DFT results

We ran HSE06 hybrid DFT on CaF₈Pd₂ [C2/m, no. 12] and found that its calculated minimum vertical gap between the valence and conduction bands is 3.26 eV.
When Cl₁₅Li₂MnZr₆ [I4/mmm, no. 139] is calculated with r2SCAN meta-GGA, the calculated minimum vertical gap between the valence and conduction bands is 1.41 eV.
When BrF₂K₂Na [P4/mmm, no. 123] is calculated with HSE06 hybrid DFT, the calculated minimum vertical gap between the valence and conduction bands is 6.04 eV, the calculated band-gap energy (incl. SOC) is 5.87 eV and the calculated E_g^dir (with SOC) is 5.87 eV.
When ordered Rb₀.₅Na₀.₅CuI₂ [I222, no. 23] is calculated with HSE06 hybrid DFT, the calculated minimum vertical gap between the valence and conduction bands is 4.09 eV, the calculated band-gap energy (incl. SOC) is 3.58 eV and the calculated E_g^dir (with SOC) is 3.90 eV.